We ran r²SCAN+rVV10 on an isolated Ru adatom at the B-type step (triangular microfacet) on Rh(111) (remark: this method missed its lab check on metal adatoms; the adatom is metastable, as it's lower once it enters or rearranges the surface; functionals disagree on its spin; the slab's magnetism may be an artefact) and found that its adsorption energy of the adatom attached to the step from the lower terrace, free-atom reference (negative = bound) is -5.629 eV.
When an isolated Au adatom at the B-type step (triangular microfacet) on Cu(111) is calculated with r²SCAN+rVV10 (remark: this method missed its lab check on metal adatoms), the adsorption energy of the adatom attached to the step from the lower terrace, free-atom reference (negative = bound) is -4.151 eV.
When one adsorbed Ir atom at a B-type step (triangular microfacet) of Ir(111) with an alternating Ir–Ta step edge is calculated with RPBE (remark: the same calculation in r2SCAN+rVV10 missed its lab check on metal adatoms; the added element's arrangement is assumed), the adsorption energy of the adatom attached to the step from the lower terrace, free-atom reference (negative = bound) is -5.945 eV.
When a single Mo adatom at an A step (with a square microfacet) of Ru(0001) is calculated with GGA-PBEsol (remark: the same calculation in r2SCAN+rVV10 missed its lab check on metal adatoms), the adsorption energy of the adatom attached to the step from the lower terrace, free-atom reference (negative = bound) is -7.073 eV.